Simulation summary

ωB97M-V//ωB97X-D3(BJ) gives the gas-phase dissociation Ga(MeCp)Me2 → Ga(MeCp)Me + CH3 (remark: not checked against measurements) a bond dissociation energy at 0 K of 3.12 eV.
r2SCAN gives a free-standing 0.69 nm thick (11-20) film of Os (space group P63/mmc) (5 atomic layers, 300 K, current along [0001]) (remark: not checked against measurements) a ballistic conductance per width (Fermi level shifted by -0.2 eV) of 11.7 G₀/nm, a ballistic conductance per width (Fermi level shifted by -0.1 eV) of 12.6 G₀/nm, a ballistic conductance per width (Fermi level shifted by +0.1 eV) of 11.0 G₀/nm and a ballistic conductance per width (Fermi level shifted by +0.2 eV) of 11.0 G₀/nm.